DFT results

Within r²SCAN ΔSCF on r²SCAN+rVV10 geometries, a surface Ni atom (bonded to 6 Al and 4 Ni, and to Mo of the adsorbate; 0.2 Å below the adsorbate-free surface's top heavy atom) beside intact adsorbed MoOCl4 on bare, unpassivated (110) NiAl (areal coverage of 1.08 per square nanometer) (remark: its lab check passed, but had no case like this; may be in another magnetic state; at best metastable, as a reacted form is lower) is found to have an E<sub>B</sub>(Ni 2p3/2) (E<sub>F</sub> = 0, calibrated to one experimental line) of 852.83 eV, an E<sub>B</sub>(Ni 2p3/2) − E<sub>B</sub>(substrate Ni 2p3/2) of -0.04 eV, a Ni 2p3/2 BE shift from the substrate line (initial-state part only) of -0.02 eV and a relaxation contribution to the Ni 2p3/2 chemical shift with respect to the substrate peak of -0.02 eV. Within RPBE ΔSCF on r²SCAN+rVV10 geometries, a surface Ni atom (bonded to H and 5 Si, and to Si of the adsorbate; 0.2 Å above the adsorbate-free surface's top heavy atom) beside intact adsorbed SiH4 on clean NiSi(010) (Pnma setting, b the shortest axis) (areal coverage of 0.89 per square nanometer) (remark: its lab check passed, but had no case like this; the thin slab distorts; the surface is metastable, as it has a lower form; its calibration, in a metal, may not carry over; at best metastable, as a reacted form is lower) is found to have an E<sub>B</sub>(Ni 2p3/2) (E<sub>F</sub> = 0, calibrated to one experimental line) of 853.20 eV.